DFT results

Calculations on the gas-phase ligand exchange SiCl(CH3)3 + AlH3 → SiH(CH3)3 + AlH2Cl with ωB97X-D3(BJ) yield an activation entropy at 298 K and 1 bar (from separated reactants, singlet path) of -148.4 J/(mol K) and a zero-point contribution to the activation enthalpy (from separated reactants, singlet path) of 11.6 kJ/mol.
Calculations on the gas-phase reaction between SiH₃N(CH₃)₂ and CH₃ yielding SiH₃N(CH₂)(CH₃) and CH₄ by abstraction with ωB97X-D3(BJ) yield an activation entropy at 298 K and 1 bar (from separated reactants, doublet path) of -127.3 J/(mol K) and a zero-point contribution to the activation enthalpy (from separated reactants, doublet path) of -2.5 kJ/mol.
With ωB97X-D3(BJ), we obtain for the gas-phase formation of Nb(HCOO)F₄ and HF from NbF₅ and HCOOH by protonolysis an activation entropy at 298 K and 1 bar (from separated reactants, singlet path) of -176.2 J/(mol K) and a zero-point contribution to the activation enthalpy (from separated reactants, singlet path) of 1.6 kJ/mol.
With ωB97X-D3(BJ) (ωB97X-V for some structures), we obtain for the gas-phase reaction of WCl₆ with CH₃CH(CH₃)OH to form W(CH₃CH(CH₃)O)Cl₅ by proton transfer and HCl elimination an activation entropy at 298 K and 1 bar (from separated reactants, singlet path) of -170.2 J/(mol K) and a zero-point contribution to the activation enthalpy (from separated reactants, singlet path) of -9.5 kJ/mol.
Calculations on the gas-phase oxidative addition MoCp(CO)(NO) + HCl → MoHCpCl(CO)(NO) with ωB97X-D3(BJ) (ωB97X-V for some structures) yield an activation entropy at 298 K and 1 bar (from separated reactants, singlet path) of -134.1 J/(mol K) and a zero-point contribution to the activation enthalpy (from separated reactants, singlet path) of 3.2 kJ/mol.
Calculations on the gas-phase oxidative addition IrCp(CO) + HCl → IrHCpCl(CO) with ωB97X-D3(BJ) yield an activation entropy at 298 K and 1 bar (from separated reactants, triplet path) of -140.5 J/(mol K) and a zero-point contribution to the activation enthalpy (from separated reactants, triplet path) of 1.6 kJ/mol.
Calculations on the gas-phase oxidative addition Rh(C2H4)(acac) + H2O → RhH(C2H4)(acac)(OH) (acac: acetylacetonate) with ωB97X-D3(BJ) yield an activation entropy at 298 K and 1 bar (from separated reactants, singlet path) of -155.4 J/(mol K) and a zero-point contribution to the activation enthalpy (from separated reactants, singlet path) of 1.5 kJ/mol.
With ωB97X-D3(BJ), we obtain for the gas-phase silylation Rh(CH2CHCH2)3 + Si2H6 → Rh(CH2CHCH2)2(SiH3) + SiH3CH2CHCH2 an activation entropy at 298 K and 1 bar (from separated reactants, singlet path) of -176.8 J/(mol K) and a zero-point contribution to the activation enthalpy (from separated reactants, singlet path) of 10.8 kJ/mol.
Calculations on the gas-phase addition WOF4 + H2 → WH(OH)F4 with ωB97X-D3(BJ) yield an activation entropy at 298 K and 1 bar (from separated reactants, singlet path) of -109.5 J/(mol K) and a zero-point contribution to the activation enthalpy (from separated reactants, singlet path) of 10.9 kJ/mol.
With ωB97X-D3(BJ), we obtain for the gas-phase reaction between BBr₃ and CH₃ yielding BBr₂ and CH₃Br by abstraction an activation entropy at 298 K and 1 bar (from separated reactants, doublet path) of -128.0 J/(mol K) and a zero-point contribution to the activation enthalpy (from separated reactants, doublet path) of 15.2 kJ/mol.
Calculations on the gas-phase abstraction Ir(EtCp)(chd) + CH3 → Ir(cyclo[CH2CHCHCHCHCH])(EtCp) + CH4 (chd: 1,3-cyclohexadiene) with ωB97X-D3(BJ) yield an activation entropy at 298 K and 1 bar (from separated reactants, doublet path) of -144.3 J/(mol K) and a zero-point contribution to the activation enthalpy (from separated reactants, doublet path) of -3.0 kJ/mol.
With ωB97X-D3(BJ), we obtain for TiBr₄ + SiH₄ → Ti(SiH₃)Br₃ + HBr (silylation, gas phase) an activation entropy at 298 K and 1 bar (from separated reactants, singlet path) of -122.4 J/(mol K) and a zero-point contribution to the activation enthalpy (from separated reactants, singlet path) of -2.9 kJ/mol.
With ωB97X-D3(BJ), we obtain for the gas-phase formation of Ta(C₂H₅)I₄ and Al(C₂H₅)₂I from TaI₅ and Al(C₂H₅)₃ via ligand exchange an activation entropy at 298 K and 1 bar (from separated reactants, singlet path) of -206.9 J/(mol K) and a zero-point contribution to the activation enthalpy (from separated reactants, singlet path) of 4.1 kJ/mol.
Calculations on the gas-phase abstraction Si(CH3)3(N(CH3)2) + CH3 → Si(CH3)3(N(CH2)(CH3)) + CH4 with ωB97X-D3(BJ) yield an activation entropy at 298 K and 1 bar (from separated reactants, doublet path) of -128.6 J/(mol K) and a zero-point contribution to the activation enthalpy (from separated reactants, doublet path) of -2.0 kJ/mol.
With ωB97X-D3(BJ), we obtain for the gas-phase reaction CH3CH2OH + Si(OH)(OSiH3)3 → H2O + Si(OSiH3)3(OCH2CH3) (second reactant: a molecular model of a lone silanol; surface modeled: silica) an activation entropy at 298 K and 1 bar (from separated reactants, singlet path) of -229.2 J/(mol K) and a zero-point contribution to the activation enthalpy (from separated reactants, singlet path) of 2.6 kJ/mol.
Calculations on the gas-phase formation of GeCl₃I and AlClI₂ from GeCl₄ and AlI₃ via ligand exchange with ωB97X-D3(BJ) yield an activation entropy at 298 K and 1 bar (from separated reactants, singlet path) of -171.7 J/(mol K) and a zero-point contribution to the activation enthalpy (from separated reactants, singlet path) of 1.7 kJ/mol.